First-principles data

According to HISS, interstitial H near the interface of nitrided SiO2 on 4H-SiC(11-20) (1.5 Å into the 4H-SiC from interface 2, bonded to 1 N at charge +1, bonded to 2 Si at charge -1) (remark: one site in one model; its depth differs with its charge; the same calculation in HSE06 missed its lab check) has a (+1/-1) charge transition level above the VBM of 4H-SiC of 2.43 eV.